PBEsol predicts that In3Ga3N4As2 [Cm, #8] (+3% biaxial strain in the (001) plane) (remark: doubtful) has a strain energy of 11.27 meV/atom.